* LaIrGe3(100) surface in I4mm, 6.6 Å thick film: optB88-vdW WF 4.12 eV
* HfZrSi2, film, in (100) orientation,, thickness ≈ 11 Å, indices referred to the ordered cell, Nb substituted for the outermost Zr: DFT-PBE WF 4.04 eV
* germanium selenide (GeSe), Al-for-Ge substitution in a sheet, with 25% aluminum: DFT-PBE WF 3.73 eV
* S-phase MgCuAl2(001) surface, 3.6 Å thick film: PBE+D3(BJ) WF 4.13 eV
* Nb2CN(110) surface in P4/mmm, 6.6 Å thick film: DFT-PBE WF 3.40 eV
* alpha-iron(001) surface, 12.6 Å thick film: DFT-PBE WF 3.58 eV [observed: work function 4.4 eV ((001) face, approximate value)]
* Ti2SeS(11-20) surface in P-6m2, 9.8 Å thick film: DFT-r2SCAN WF 3.83 eV
* YPt2Ga2(100) surface in I4/mmm, 6.2 Å thick film: DFT-PBE WF 4.14 eV
* K2NiF4-type Sr2MnO4(001) surface, 6.3 Å thick film: DFT-r2SCAN (remark: not the ground state; doubtful) WF 3.78 eV
* SnSiS2Te2 in Pm, two-dimensional structure, 1L nanosheet: PBE+D3(BJ) (remark: doubtful) WF 5.14 eV
* TiSnTaS6 in R3, two-dimensional structure, 1L nanosheet: rev-vdW-DF2 (remark: doubtful) WF 5.86 eV
* gold (Au), film, in (111) orientation,, roughly 12 Å in thickness, outermost Au sites occupied by Ni: DFT-r2SCAN WF 4.86 eV
* tungsten mononitride (WN) in P63mc, (10-10) surface plane, 10.1 Å thick film: DFT-PBE WF 4.83 eV [observed: WN (phase not stated): work function 5 eV (capacitor top electrode material)]
* nickel disilicide (NiSi2) in P-3m1, (11-20) surface plane, 7.1 Å thick film: DFT-PBEsol WF 4.59 eV [observed: NiSi2 (Fm-3m): work function 5.03 eV]
* RuIr(11-20) surface in P-6m2, 8.1 Å thick film: DFT-PBEsol WF 4.87 eV
* TaWMo(010) surface in Fmm2, 9.1 Å thick film: DFT-PBE WF 4.71 eV
* NiAl3 in C2/m, (010) surface, 5.6 Å film: DFT-PBEsol WF 4.41 eV
* TiW4(010) surface in Fmmm, 6.7 Å thick film: DFT-PBE WF 4.79 eV
* LaCu2Sn2(100) surface in P4/nmm, 4.5 Å thick film: DFT-r2SCAN WF 4.11 eV
* Sb4S3SeTe2, Pb-for-Sb substitution (site 3 of 4) in a sheet, 1 out of 16: DFT-r2SCAN (remark: doubtful) WF 5.38 eV
* IrPtGeSi(010) surface in P21/m, 5.4 Å thick film: revPBE WF 4.44 eV
* HfSnSe2Te2 in Pm, two-dimensional structure, 2 ML: DFT-r2SCAN (remark: doubtful) WF 5.57 eV
* diniobium carbide (Nb2C) in P-3m1, (11-20) surface plane, 12.5 Å thick film: DFT (LDA) WF 3.69 eV
* Y2Ni2SiTe(11-20) surface in R3m, 6.4 Å thick film: DFT-PBE WF 3.40 eV